Calculated properties

r2SCAN+rVV10 predicts that a shorted metal-ferroelectric-metal structure of Pca2_1 Hf0.5Zr0.5O2(111) with N-terminated MoN(0001) as top and bottom electrodes (6 cation planes thick, ordered alloy, NiAs-type MoN strained to fit the film, abrupt single-domain model, polarization counted from cubic fluorite, at the interface that the polarization points toward) (remark: not checked against measurements; the electrode is strained by up to 5.4%; an electrode reconstructed) has an areal density of O(film)–N(electrode) contacts of 4.4 per nm², a length of the shortest contact between oxygen in the film and nitrogen in the electrode of 1.35 Å, an avg. contact length, film O to electrode N of 1.36 Å, an areal density of Hf(film)–N(electrode) contacts of 4.4 per nm², a length of the shortest contact between hafnium in the film and nitrogen in the electrode of 2.26 Å and an avg. contact length, film Hf to electrode N of 2.30 Å.